According to ωB97X-D3(BJ), gaseous Y(MeCp) (name: (methylcyclopentadienyl)yttrium) (remark: a ground state's spin is unsure) has a Hirshfeld atomic charge of Y of 0.13 e and a Hirshfeld charge on the MeCp ligand of -0.13 e.

According to ωB97X-D3(BJ), gaseous YMe3 (name: trimethylyttrium) has a Hirshfeld atomic charge of Y of 0.94 e and a Hirshfeld charge on each CH3 ligand of -0.31 e.

At the ωB97X-D3(BJ) level, gaseous YCl3(CO)⁻ (doublet, anion of: carbonyltrichloroyttrium) shows a Hirshfeld atomic charge of Y of 0.49 e, a lowest net atomic charge on Cl from Hirshfeld population analysis of -0.39 e, a highest net charge on an individual chlorine atom from Hirshfeld population analysis of -0.37 e, a q_Hirshfeld(CO) of -0.34 e, a Hirshfeld atomic spin population of yttrium of 0.27 and a lowest Hirshfeld spin population on a single Cl atom of 0.01.

According to ωB97X-D3(BJ), gaseous YCl3(CO)⁺ (doublet, cation of: carbonyltrichloroyttrium) has a Hirshfeld atomic charge of Y of 0.91 e, a lowest net atomic charge on Cl from Hirshfeld population analysis of -0.19 e, a highest net charge on an individual chlorine atom from Hirshfeld population analysis of 0.01 e, a q_Hirshfeld(CO) of 0.26 e, a Hirshfeld atomic spin population of yttrium of 0.01 and a lowest Hirshfeld spin population on a single Cl atom of 0.00.

At the ωB97X-D3(BJ) level, gaseous YCl2(NCO)⁻ (doublet, anion of: dichloro(isocyanato)yttrium) shows a Hirshfeld atomic charge of Y of 0.30 e, a net charge on each Cl atom from Hirshfeld population analysis of -0.39 e, a Hirshfeld charge on the isocyanato ligand of -0.51 e, a Hirshfeld atomic spin population of yttrium of 0.93, a Hirshfeld spin population on each Cl atom of 0.02 and a Hirshfeld spin population on the isocyanato ligand of 0.03.

At the ωB97X-D3(BJ) level, gaseous Y(MeCp)3 (name: tris(methylcyclopentadienyl)yttrium) shows a Hirshfeld atomic charge of Y of 0.54 e and a Hirshfeld charge on each methylcyclopentadienyl ligand of -0.18 e.

According to ωB97X-D3(BJ), gaseous YBr3⁺ (doublet, cation of: yttrium tribromide) has a Hirshfeld atomic charge of Y of 0.99 e, a lowest net atomic charge on Br from Hirshfeld population analysis of -0.12 e, a highest net charge on an individual bromine atom from Hirshfeld population analysis of 0.07 e, a Hirshfeld atomic spin population of yttrium of 0.01, a lowest Hirshfeld spin population on a single Br atom of 0.00 and a highest Hirshfeld-partitioned spin population at a single Br center of 0.49.

According to ωB97X-D3(BJ), gaseous YI2(OH)⁻ (doublet, anion of: hydroxodiiodoyttrium) has a Hirshfeld atomic charge of Y of 0.13 e, a net charge on each I atom from Hirshfeld population analysis of -0.40 e, a net Hirshfeld charge of the hydroxide ligand of -0.33 e, a Hirshfeld atomic spin population of yttrium of 0.92, a Hirshfeld spin population on each I atom of 0.03 and a Hirshfeld spin population on the hydroxo ligand of 0.02.